First-principles data

## LiOsF6 (R-3)
r2SCAN meta-GGA results
principal EFG component Vzz at the Os site: -0.94 ×10²¹ V/m²
(Vxx − Vyy)/Vzz at the Os site: 0.06

## orthorhombic PtSrGe2 (Cmcm)
r2SCAN meta-GGA results
principal EFG component Vzz at the Pt site: -8.52 ×10²¹ V/m²
(Vxx − Vyy)/Vzz at the Pt site: 0.82

## rhombohedral Sn2AuP (R3m)
r2SCAN meta-GGA results
principal EFG component Vzz at the Au site: -9.58 ×10²¹ V/m²
(Vxx − Vyy)/Vzz at the Au site: 0.00
size of the Au NMR quadrupolar coupling CQ: 127 MHz
frequency of the uppermost Au NQR line: 63.3 MHz

## tetragonal AgPt2W (P4/mmm)
r2SCAN meta-GGA results
principal EFG component Vzz at the W site: 3.28 ×10²¹ V/m²
principal EFG component Vzz at the Pt site: 4.19 ×10²¹ V/m²
(Vxx − Vyy)/Vzz at the Pt site: 0.00